Simulation summary

According to r2SCAN+rVV10, the etch step (*O)3SnF + HCl(g) → (*O)2SnClF···*OH (HCl adding across the Sn-O back bond; Sn in place of the reacting Si atom) on hydroxylated α-cristobalite SiO2(101) (4.9 OH/nm², single silanols) (1.63 nm² supercell) (remark: this method missed its lab check on barriers) has an activation barrier (from the adsorbed state) of 0.22 eV, a transition-state energy (relative to the separated reactants) of -0.28 eV and a reverse barrier of 0.83 eV.
According to r2SCAN+rVV10, the etch step Cl2(g) → Cl (held as an anion, near the surface but with no covalent bond to it) + Cl (on a further Si and a further Si), with the surface's Si-Si parted (the first reaction of Cl2 near the Si-Si back bond of (*Si)2SiCl2; once the site has reacted with 1 HCl) on (2×1) Si(100) with H on every dimer atom, one each (surface unit cell of 1.18 nm²) (remark: this method missed its lab check on barriers; a lower path may exist; another bond may react more easily) has an activation barrier (from the adsorbed state) of 0.39 eV, a transition-state energy (relative to the separated reactants) of 0.11 eV, a reverse barrier of 1.49 eV and an overall barrier (largest rise from any state to a later one) of 0.39 eV.